{"compound": "ordered CoNiGe₀.₅Si₁.₅", "space_group": "Pm, #6", "method": "PBEsol", "electronic DOS in a window of about ±0.4 eV centered on the Fermi energy [states/eV per atom]": 0.355}
{"compound": "NiCoSi₂Ge₂", "space_group": "R3̄m, #166", "system": "(4,4) superlattice", "method": "r2SCAN", "electronic DOS in a window of about ±0.4 eV centered on the Fermi energy [states/eV per atom]": 0.232}
{"compound": "Pd₂LaGe₂", "space_group": "I4/mmm, #139", "method": "LAK", "electronic DOS in a window of about ±0.4 eV centered on the Fermi energy [states/eV per atom]": 0.510}
{"compound": "PtInNb₆", "space_group": "P4̄m2, #115", "system": "(2,2) superlattice", "method": "rSCAN", "electronic DOS in a window of about ±0.4 eV centered on the Fermi energy [states/eV per atom]": 0.969}